First-principles data

r2SCAN+rVV10 predicts that a neutral Sn vacancy defect (Vac_Sn) in SnCd3Te4 (#121) (32-atom supercell) has a theoretical gap between filled and empty levels of 0.000 eV.